First-principles data

| crystal | case | functional | remark | Fermi level position above the GaN VBM where the stable charge state changes between 0 and -1 [eV] |
|---|---|---|---|---|
| H interstitial near the Al2O3/GaN(0001) interface | 5.1 Å into the amorphous Al2O3 from interface 1, the Ga face, (0001), of GaN against Al2O3, bonded to 1 O at charge +1, bonded to 1 Al at charge -1 | TASK | one site in one model; a metastable level in HSE06; the H stays a proton, with its electrons on the stack's own atoms; the same calculation in HSE06 missed its lab check | 0.58 |